Calculated properties

We ran ωB97X-D3(BJ) on the gas-phase protolysis TiBr4 + CH3CH2OH → Ti(CH3CH2O)Br3 + HBr and found that its r(Ti–O) for the bond formed in the first product is 1.71 Å, its Mayer's bond order for the new titanium-oxygen bond in the first-listed product is 1.20, its Hirshfeld charge q(Ti) in the first product is 0.40 e, its length of the new hydrogen–bromine bond in the second reaction product is 1.42 Å and its H-Br Mayer BO (bond formed, product 2) is 0.99.
We ran B3LYP-D4/C-PCM on the first intermediate in the aqueous cleavage of the Ti-O bond of TiF3-OTi(OH)3 (a cluster model of TiO2) by HF (3 further explicit waters, etchant at 1 mol/L, a path on which the metal first binds the new group; at this point: with the bond whole and a new group other than water on the metal) and found that its Ti–O_LG distance (LG: leaving group) is 1.799 Å.
We ran B3LYP-D4/C-PCM on the transition state for hydrolysis of the Ti-O bond of the Ti(OH)₃-OTi(OH)₃ cluster model of TiO₂ in water (4 further explicit waters, in pure water, hydrolysis; at this point: Ti-O breaks) and found that its Ti–O_LG distance (LG: leaving group) is 2.873 Å and its imaginary-mode frequency νi (magnitude) is 60 cm-1.